Simulation summary

## Ge5S2Te3 (Cm, monoclinic)
PBEsol results
shear sound speed (polycrystalline): 2.293 km/s
θD^el: 263.9 K

## AgAu2Cu5 (Cmmm, orthorhombic)
PET-MAD-S 1.6 (machine-learned potential) results
shear sound speed (polycrystalline): 1.900 km/s
θD^el: 264.8 K

## Cs2Li4LaAcAs4 (C2/m)
PBEsol results
shear sound speed (polycrystalline): 2.087 km/s
θD^el: 228.6 K

## HgPb2I2Cl2 (Cm)
PBEsol results
shear sound speed (polycrystalline): 0.955 km/s
θD^el: 95.29 K